Simulation summary

| formula | symmetry | method | permittivity at 633 nm (ε1) | permittivity at 633 nm (ε2) |
|---|---|---|---|---|
| TaRuPdPt | Pmmm, #47 | DFT (r2SCAN) | 12 | 42 |
| CaNi5P2 | Immm | DFT (r2SCAN) | -4.3 | 15 |
| Ca$_{2}$Rh$_{12}$Si$_{7}$ | P$\bar{6}$, #174 | DFT (r2SCAN) | -1.1 | 23 |
| Ca$_{2}$MgPd$_{4}$As$_{3}$ | P$\bar{4}$m2, #115 | DFT (r2SCAN) | -4.3 | 9.0 |
| LaPtCu | P$\bar{6}$m2, #187 | DFT (r2SCAN) | 6.5 | 17 |
| La$_{2}$YRh$_{4}$Ga$_{3}$ | P$\bar{4}$m2, #115 | DFT (r2SCAN) | 6.1 | 20 |
| Pd$_{4}$Cu$_{2}$Ag | R$\bar{3}$m, #166 | DFT (r2SCAN) | -8.5 | 18 |
| In$_{5}$Ga$_{4}$Bi$_{2}$ | C2/m, #12 | DFT (r2SCAN) | -20 | 30 |
| Ba$_{2}$Pd$_{5}$In$_{4}$ | Fmmm, #69 | DFT (r2SCAN) | -6.4 | 11 |
| La$_{2}$Rh$_{6}$GeB | Pmmn, #59 | DFT (r2SCAN) | 0.29 | 21 |
| La8PdZn2 | C2/m | DFT (r2SCAN) | -12 | 24 |
| In2Nb3Se4S2 | P-6m2 | r2SCAN+rVV10 | 13 | 9.2 |
| Ca$_{5}$RhAu$_{4}$ | P4/mmm, #123 | DFT (r2SCAN) | -7.3 | 6.8 |
| Y$_{4}$Te$_{5}$Se | C2/m, #12 | r2SCAN+rVV10 | 16 | 3.8 |
| Y$_{6}$In$_{2}$N | Fm$\bar{3}$m, #225 | DFT (r2SCAN) | -4.9 | 17 |
| Y$_{3}$AgAl$_{3}$Ge$_{2}$ | P$\bar{6}$2m, #189 | DFT (r2SCAN) | 0.30 | 21 |
| SrMnGe$_{3}$ | P6$_{3}$/mmc, #194 | DFT (r2SCAN) | 4.7 | 26 |
| Sr$_{2}$IrZn | Amm2, #38 | DFT (r2SCAN) | -2.0 | 14 |
| Hf2Ru3In | P4/mmm | DFT (r2SCAN) | 12 | 17 |
| Ru$_{3}$Ir | Pmm2, #25 | DFT (r2SCAN) | 8.4 | 51 |
| Zr5Sn3O | P63/mcm | DFT (r2SCAN) | 6.4 | 21 |
| Tm3PbC | Pm-3m | DFT (r2SCAN) | 8.8 | 17 |
| V$_{7}$Au | Pm$\bar{3}$, #200 | DFT (r2SCAN) | -9.8 | 27 |
| Ti$_{3}$Ta$_{2}$Nb$_{7}$ | Immm, #71 | DFT (r2SCAN) | -5.6 | 12 |
| CuMn$_{3}$O$_{8}$ | R$\bar{3}$m, #166 | r2SCAN+U+rVV10 | 5.9 | 4.2 |
| Zr2PdAl3 | R-3m | DFT (r2SCAN) | -1.6 | 18 |
| Ni$_{2}$RuGa$_{3}$ | P4/mmm, #123 | DFT (r2SCAN) | -2.3 | 15 |
| La$_{3}$Ga$_{4}$Si$_{2}$ | C2/m, #12 | DFT (r2SCAN) | -2.4 | 18 |
| Ca$_{2}$SnBi$_{2}$ | P6$_{3}$/mmc, #194 | r2SCAN+rVV10 | -3.8 | 17 |
| Ca$_{3}$Sc$_{2}$Bi$_{4}$ | C2/m, #12 | r2SCAN+rVV10 | 8.3 | 15 |
| SrSn2P2 | R-3m | r2SCAN+rVV10 | 15 | 12 |
| Pa$_{2}$NpO$_{6}$ | P$\bar{3}$m1, #164 | r2SCAN+U | 3.6 | 1.8 |